DFT results

free-standing (011) slab of monoclinic (P21/c) Hf₀.₅Zr₀.₅O₂ with 8 cation layers, cations ordered in alternating Hf and Zr planes, 1 HCl per surface, in-plane cell area 38 Å² by r2SCAN+rVV10 (remark: not checked against measurements; sensitive to the arrangement of H) => mean bond length of Cl bound to 1 cation (at the face with the higher vacuum level) 2.40 Å, mean Bader charge of Cl bound to 1 cation (at the face with the higher vacuum level) -0.68 e, average bond length of 3-fold coordinated O at the surface with the higher vacuum level 2.10 angstrom, Bader charge averaged over O atoms bound to 3 cations on the face of higher vacuum level -1.31 e, average cation–OH bond length for OH coordinated to 2 cations on the higher-vacuum-level face 2.19 angstrom, ⟨q_Bader⟩ for OH coordinated by 2 cations on the higher-E_vac surface -0.67 e